First-principles data

Task: estimate the DFT (r2SCAN) result for nitrogen substituting for oxygen in amorphous indium gallium zinc oxide (In:Ga:Zn = 10:1:1) (charge +1, as N bonded to an O, with O bonded to Ga at 1.96 Å, In at 2.19 Å, and N bonded to Ga at 1.90 Å, Zn at 2.01 Å, In at 2.17 Å) (remark: a learned potential made the glass).
Answer: O-N bond length 1.584 Å, highest local vibrational mode frequency of the defect (harmonic, frozen host) 773 1/cm, Bader partial charge on that oxygen -0.90 e and Bader partial charge on that nitrogen -0.96 e